Calculated properties

When an O atom (bonded to 3 Ga; 3.73 Å from the defect) at interstitial H (charge +1; as a hydroxyl; nearest metals Ga at 2.5 Å, Ga at 2.6 Å, Ga at 2.7 Å, In at 2.8 Å and Zn at 2.8 Å) in non-crystalline InGaZnO₄ formed by cooling at 270 kelvin per picosecond is calculated with LAK on r2SCAN geometries (remark: such values missed their lab check; a learned potential made the glass), the ¹⁷O C_Q is 5.24 MHz.